Simulation summary

amorphous phase of InGaZnO4 (3 K/ps quench), Ga atom (bonded to 4 O and 1 H; to 4 O without the defect; 1.99 Å from the defect) at an O vacancy holding one H (charge -1; as H on metal; the missing O was bonded to 1 Ga and 3 Zn; nearest metals Zn at 2.0 Å, Ga at 2.0 Å, In at 2.1 Å, Zn at 2.8 Å and Ga at 2.9 Å)
functional: LAK on r2SCAN geometries
remark: such values missed their lab check; a learned potential made the glass; metals trap two of the electrons, and in HSE06 such forms are almost never as stable as charge +1
NQCC C_Q for Ga-71: 24.6 MHz